Simulation summary

DFT (r2SCAN) gives CsY2Br7 (cesium yttrium bromide) (space group Cmmm, #65) a ΔHf of -2.3 eV atom⁻¹. DFT-PBEsol predicts that Si3CoPt4 (space group C2/m, #12) has a ΔHf of -0.5 eV atom⁻¹.